Computed values

aluminum nitride, Si-vacancy pair (Si_Al–Va_N), charge -1, spin 1/2, about Cs symmetry, nucleus: N with 4 Al at 1.86 to 1.93 Å, 3.52 Å from the atom with the most spin, mean of 2 alike by HSE06 → ¹⁴N isotropic hyperfine coupling constant 26.3 MHz, ¹⁴N dipolar HFCC A_dip (A∥ = A_iso + 2A_dip) 2.35 MHz, ¹⁴N nuclear quadrupole coupling constant -0.23 MHz, η_Q 0.77, Voronoi spin population of the atom 0.056 electrons, PAW-sphere s spin population of the atom 0.009 electrons